Within r²SCAN, Mn incorporated on the Pt sublattice (site 1 of 2) in Pt$_{2}$Al (Pnma) (1 of 16 replaced) is found to have an energy of substitution of -0.15 eV.

Within HSE, MnCuGa (P-62m) is found to have an electronic density of states near the Fermi level (within about 0.2 eV) of 0.289 states/eV per atom, a spin polarisation of the electronic states near the Fermi level of -25.18 % and a largest local magnetic moment (spin contribution) of 4.199 Bohr magnetons.

Ag substituting for Au in BaAuCu (P-6m2) (1 in 8) was studied in PET-OMat-S (machine-learned potential), where its energy of substitution equals 0.85 eV.

Sb substituting for Te (site 3 of 4) in Cd2ZnSeTe2 (P3m1) (1 in 16) was studied in HSE (remark: doubtful: it includes the strain energy of another functional's geometry), where its energy of substitution equals 1.76 eV.

An atomically thin sheet of USbAsO$_{6}$ (Cm) (1 monolayer) was studied in r2SCAN+D3(BJ), where its calculated band-gap energy equals 2.39 eV.

Within DFT-LDA, Mg$_{2}$CuGa$_{8}$ (Cmmm) is found to have an electronic density of states near the Fermi level (within about 0.4 eV) of 0.356 states/eV per atom.

hafnium disulphide (R-3m) was studied in HSE12, where its electron effective mass m* equals 0.53 m0.

the La$_{3}$In$_{2}$Ga$_{2}$ (010) surface (C2/m) (4.1 Å thin film) was studied in HSE12, where its calculated band-gap energy equals 0.00 eV.

RbNaTlBi (R3m) was studied in r²SCAN, where its calculated band-gap energy equals 0.62 eV.

Within PBEsol+DMFT, BaPdCl$_{4}$ (Pbcn) is found to have a maximum long-time d-shell magnetic moment in the paramagnetic phase of 0.025 Bohr magnetons and a maximum instantaneous local moment of a d shell of 0.807 Bohr magnetons.

Within DFT-LDA, P substituting for Se (site 1 of 7) in Hf4SnS3Se7 (P3m1) (4.76% P) is found to have a calculated energy gap between occupied and unoccupied states of 0.000 eV.

Within r2SCAN+SOC, Sc$_{6}$GeTe$_{4}$S (C2/m) (remark: doubtful: it includes the strain energy of another functional's geometry) is found to have a mixing enthalpy with respect to C2/m Sc$_{6}$GeS$_{5}$ and C2/m Sc$_{6}$GeTe$_{5}$ of 32.38 meV atom⁻¹.

Within HSE, a neutral Mg vacancy (site 3 of 3) in Mg6LaCu2 (P4/mmm) (72-atom cell) is found to have an electronic density of states near the Fermi level (within about 0.4 eV) of 0.453 states/eV per atom.

the Hf$_{2}$Mn$_{3}$Ga (10-10) surface (P6$_{3}$/mmc) (8.5 Å thin film) was studied in GGA-PBEsol, where its electron work function equals 4.09 eV.

Within PET-MAD-S 1.6 (machine-learned potential), Y$_{2}$ScIrGa$_{3}$SnGe (Pm) is found to have a formation energy of -0.83 eV/atom.

Within MACE-MPA-0 (machine-learned potential), I substituting for Te (next to 3 Pd) in HfPdTe4 (P-3m1) (1 in 16) (remark: doubtful: it includes the strain energy of another functional's geometry) is found to have an energy of substitution of 0.02 eV.

Within GGA-PBEsol, S incorporated on the O sublattice (site 2 of 3) in BaSrRhO$_{3}$ (C2/m) (1 of 18 replaced) is found to have an electronic density of states near the Fermi level (within about 0.4 eV) of 0.400 states/eV per atom.

Within HSEsol, neutral interstitial H in MgCd$_{2}$ZnSe$_{4}$ (Pm) (32-site supercell) is found to have a calculated largest E$_{g}$ near the Fermi energy of 1.008 eV, a calculated energy gap between occupied and unoccupied states of 0.571 eV, a total spin moment m$_{s}$ of the cell of 1 Bohr magnetons and a largest local magnetic moment (spin contribution) of 0.123 Bohr magnetons.

Within r²SCAN, the Ba$_{3}$Pd$_{2}$Ge$_{4}$ (110) surface (C2/m) (4.0 Å thin film) is found to have a γ$_{surf}$ of 0.69 J/m2.

MoInO4 (P21/c) was studied in HSEsol (remark: doubtful: differences from other cells or methods may come from unequal k-meshes, smearings or other settings), where its largest local magnetic moment (spin contribution) equals 0.622 Bohr magnetons.

A neutral Ni interstitial in Y2Ni2Te (P-6m2) (35-atom cell) was studied in HSE, where its electronic density of states near the Fermi level (within about 0.4 eV) equals 0.613 states/eV per atom.

Within r²SCAN, MnP-type iridium monosilicide is found to have a formation energy of -0.73 eV/atom. In experiments on IrSi (Pnma), the formation enthalpy is -134 kJ/mol, or -0.694 eV/atom (298 K).

PtB (I4/mmm) was studied in HSE, where its electronic density of states near the Fermi level (within about 0.2 eV) equals 0.074 states/eV per atom.

Within r²SCAN, Al incorporated on the Fe sublattice (site 2 of 4) in TaNb$_{3}$Fe$_{8}$ (R3m) (1 of 32 replaced) is found to have an electronic density of states near the Fermi level (within about 0.4 eV) of 0.948 states/eV per atom, a spin polarisation of the electronic states near the Fermi level of 29.85 %, a total spin moment m$_{s}$ of the cell of 66.39 Bohr magnetons and a largest local magnetic moment (spin contribution) of 2.531 Bohr magnetons.